Experimentally, CsVCl3 (P63/mmc) has an ordered moment of 1.9 μB (CsNiCl3 type, single crystal, for V, extrapolated to 0 K). M06-SX gives CsVCl3 (P63/mmc) (remark: doubtful: the run may have ended in a false, metastable or unconverged electronic or spin state) a largest atomic spin magnetic moment of 2.282 μ_B.
r²SCAN predicts that VNi2PO7 (Cm, no. 8) (collinear up-up-down state) has a largest atomic spin magnetic moment of 1.620 μ_B and an energy relative to the FM-initialized state of -0.285 meV per Ni atom.